Computed values

Crystal; Space group; Case; Method; Calculated energy gap [eV]
TiPtSi; F-43m; +1% biaxial strain in the (001) plane; GW (G0W0 from r2SCAN); 1.3